{"compound": "InGaAl₂N₄", "space_group": "#82", "system": "5 GPa", "method": "PBE+D3", "computed band gap [eV]": 2.25}
{"compound": "MgZn3S4", "space_group": "P3m1", "method": "GGA-PBEsol", "density [g/cm³]": 3.617, "mean distance to the nearest neighbour [Å]": 2.332, "lattice constant a [Å]": 3.831, "lattice constant c [Å]": 12.59, "mean distance from the Mg site to its 4 nearest neighbours [Å]": 2.408}
{"compound": "rock-salt TiC", "space_group": "Fm-3m", "system": "at 7.5 GPa", "method": "SCAN", "density of states within about 0.2 eV of the Fermi level [states/eV per atom]": 0.128, "Drude plasma energy (mean over directions) [eV]": 3.878, "resistivity times mean free path, ρλ (mean over directions) [10⁻¹⁶ Ω m²]": 22.89}
{"compound": "Cd5Zn5S2Te8", "space_group": "Cm", "method": "GGA-PBEsol", "remark": "doubtful: the gap is so narrow that the bands may be inverted", "mean electron mass [m_e]": 0.07}